First-principles data

Compound  Space group  Functional  Volume per atom [Å^3/atom]
InGeS  R-3m  r2SCAN+rVV10  25.1
LiAlTiO4  No. 95  r2SCANh  9.7
Li3Nd2BiTe2O12  I41/acd  r2SCAN  12.5
Ca4RhV3O12  No. 2  r2SCAN+U  10.8
ordered Hf0.5Ti0.5B  No. 26  r2SCAN  11.8
NaGa3SnP4  P3m1  HSE06  22.0
TiTaWSb  Pmmm  r2SCAN  17.3
La4BiTe3  No. 221  r2SCAN  34.9
In2AlN3  No. 9  r2SCANh  13.5
BaTeF  No. 129  r2SCAN  29.9
Sn5As2Te2  No. 164  r2SCAN+rVV10  27.9
ordered HfTe0.5Se1.5  No. 6  r2SCAN  28.3
KCaVO4  No. 63  HSE06  15.2
CuFe4AlS8  No. 216  r2SCAN  17.7
Li12Mg5Al12  No. 217  r2SCAN  17.7
vanadium dioxyfluoride (VO2F)  No. 9  r2SCAN  12.1